First-principles data

## Mg2CdGe3O6 (#8)
PBEsol results
average electron effective mass: 0.50 m₀

## Sr2HfRuO6 (P4/mmm), at 2 GPa
SCAN results
remark: doubtful
net magnetic moment μ: 0.02 μB/atom